Computed values

Crystal & Symmetry & System & Method & Remark & Result \\
\hline
amorphous 2:1:2 indium-gallium-zinc oxide & - & Zn atom (bonded to 5 O; 3.39 Å from the defect) at an O vacancy holding one H (charge -1; as H on metal; the missing O was bonded to 1 In, 1 Ga and 1 Zn; nearest metals Ga at 1.5 Å, Zn at 1.9 Å, In at 2.0 Å, Zn at 3.4 Å and Zn at 3.7 Å) & r2SCAN & such values missed their lab check; a learned potential made the glass; it may ionize in a larger cell; metals trap two of the electrons, and in HSE06 such forms are almost never as stable as charge +1; the sign means little, as η is near 1 & ⁶⁷Zn quadrupole coupling constant (C_Q) -15.5 MHz; asymmetry η$_Q$ of the quadrupole coupling tensor 0.97 \\
θ-alumina & - & Mg$_{\mathrm{Al}}$–V$_{\mathrm{O}}$, charge 0, spin 1/2, on the O site with 3 Al at a mean 1.83 Å and the Al site with 6 O at a mean 1.93 Å, about C1 symmetry, nucleus: O with 3 Al at 1.77 to 1.85 Å, 3.42 Å from the atom with the most spin & r2SCAN on HSE06 geometries & this charge is never the stable one & ¹⁷O NQCC 4.13 MHz; N↑ − N↓ in the atom's Voronoi cell 0.026 electrons \\
CH$_3$O* → CH$_3$* + O* on Hf/N-terminated HfN(100) & - & - & RPBE//rev-vdW-DF2 & not checked against measurements & reaction energy at infinite separation of the adsorbed species -0.71 eV \\
reaction Cu(acac)2(g) + Al(CH3)3(g) + 5/2 H2(g) → CuAl(s) + 2 CH3C(O)CHCCH2(g) + 3 CH4(g) + 2 H2O(g) & - & acac: acetylacetonate & r2SCAN+rVV10//rev-vdW-DF2 & this method missed its lab check, putting depositions too far uphill & reaction energy (electronic) 0.50 eV; free energy change of the reaction at 200 °C, 1 bar of each gas -1.21 eV; free energy change of the reaction at 300 °C, 1 bar of each gas -1.61 eV; free energy change of the reaction at 400 °C, 1 bar of each gas -1.99 eV \\
Se-substitutional Sb in freestanding ML 1T-SnSe$_2$ & - & - & rev-vdW-DF2 & depends on the cell's size; such values missed their lab check & E(0/-1) - E$_{VBM}$ 1.46 eV; E$_{CBM}$ - E(0/-1) -0.74 eV; ε(0/-1) − E$_{vac}$ -4.72 eV \\
tantalum nitride (TaN) & P-6m2, No. 187 & structure type WC, tensile axis ∥ [2-1-13], other σ$_{ij}$ = 0 & r2SCAN & - & minimum acoustic wave modulus ρv_min² (10% strain in tension) 107.4 GPa; minimum acoustic wave modulus ρv_min² (12.5% strain in tension) 27.0 GPa \\
pristine monoclinic HfO$_2$(-111) & - & one impact of a neutral 50 eV Kr atom, normal impact, aimed 0.1 Å from the top Hf atom, perpendicular distances of the path 1.69 Å to O level with the top and 0.10 Å to Hf 0.9 Å below the top, slab temperature 0 K, depth zero at the host's highest atom, positive into the slab, negative above & r2SCAN molecular dynamics & one trajectory, not a mean & kinetic energy (KE) of the substrate atoms at a simulation time of 40.2 fs 33.82 eV; kinetic energy (KE) of the substrate atoms at a simulation time of 55.8 fs 31.25 eV; kinetic energy (KE) of the substrate atoms at a simulation time of 70.2 fs 23.08 eV; kinetic energy (KE) of the substrate atoms at a simulation time of 83.5 fs 19.81 eV; kinetic energy (KE) of the substrate atoms at a simulation time of 125.4 fs 13.76 eV; kinetic energy (KE) of the substrate atoms at a simulation time of 459.2 fs 10.79 eV \\
amorphous 1:1:2 indium-gallium-zinc oxide & - & O atom (bonded to 2 In and 2 Zn at 1.91 to 2.24 Å), quenched structure 7, no defects & r2SCAN & such values missed their lab check; a learned potential made the glass & ¹⁷O quadrupolar coupling constant C_Q -1.94 MHz; asymmetry η$_Q$ of the quadrupole coupling tensor 0.48 \\